Al3 As2 Ga1 Ge1 Se1 (Cm, monoclinic) was studied in DFT-LDA (remark: doubtful: it includes the strain energy of another functional's geometry), where its alloy formation enthalpy from the I-42m parent compounds Ga4GeAs2Se and Al4GeAs2Se equals 1.343 meV/atom.